bilayer of a-Al2O3 on top of a-InGaZnO4, added N atom (bonded to 3 Al at 1.85 to 1.86 Å; 1.4 Å into the amorphous Al2O3 from the interface) at an O vacancy with added N (charge 0; spin moment 1 μB; 1.4 Å into the amorphous Al2O3 from the interface) in a stack by HSE06 hybrid DFT (remark: one small model of the interface) -> q_IAO(N) in the ground state -0.77 e
SiO2/Si3N4, N atom (bonded to 3 Si at 1.71 to 2.06 Å; 3.2 Å from the defect's centre; 3.2 Å into the amorphous Si3N4 from the interface) at an O vacancy (charge -1; spin moment 1 μB; 0.3 Å into the amorphous Si3N4 from the interface) in a stack by HSE06 hybrid DFT (remark: one small model of the interface; the carrier is trapped on other atoms nearby) -> q_IAO(N) in the ground state -1.10 e